DFT results

Hf6N5 (C2/m), neutral H interstitial, 33-atom cell, N-rich | PBEsol | formation enthalpy -0.36 eV
CuMn5S8 (I-4m2, No. 119), Cd_Mn center (4-fold site), 1 in 10 | r²SCAN-L (remark: doubtful: it includes the strain energy of another functional's geometry) | energy of substitution 0.65 eV
Zr3In2Al (P4/mmm) | r²SCAN | volume per atom 21.0 Å³/atom
La2PbTiO6 (R3, No. 146), N_O center (site 1 of 2), 1 in 24 | PBEsol (remark: doubtful) | net μ_spin per cell 0.318 μ_B | maximum site-projected spin moment 0.088 μ_B
Na3NbSe4 (001) (I-43m, No. 217), 18.4 Å film | HSE06 | γ_surf 0.18 J/m^2
La4BiTe7 (P-4m2, No. 115), V_Te^{0} center (site 5 of 5), 24-atom cell | HSE06 | electronic density of states near the Fermi level (within about 0.4 eV) 0.253 states/eV per atom
Sr2ZrSnO6 (P21/c, No. 14) | PBEsol | minimum optical phonon frequency ω_min at the Γ point (imaginary modes negative) 93.08 1/cm
Pb2CdSeTe2 (P3m1, No. 156) | HISS+SOC (remark: doubtful: this method may have relaxed the cell to another structure than the given one) | computed maximum gap around the Fermi energy 0.637 eV | computed ε(lowest unoccupied) − ε(highest occupied) 0.637 eV